## Cs₆BiSbTe₆ (No. 160)
DFT (LDA) results
volume: 42.7 Å^3/atom